First-principles data

According to r2SCAN+rVV10, a shorted capacitor of tetragonal (P4mm) PbTiO3 (001) between Pt(001) electrodes (17 cation planes thick, ending in PbO, fcc Pt strained to fit the film, abrupt single-domain model, with Ba in place of all the outermost cations at its top interface, polarized toward the top interface, planes counted from the interface that the polarization points away from) (remark: not checked against measurements) has an out-of-plane polar cation-anion offset in cation plane 13 of 0.34 Å, an out-of-plane polar cation-anion offset in cation plane 14 of 0.26 Å, an out-of-plane polar cation-anion offset in cation plane 15 of 0.35 Å, an out-of-plane polar cation-anion offset in cation plane 16 of 0.24 Å and an out-of-plane polar cation-anion offset in cation plane 17 of 0.50 Å.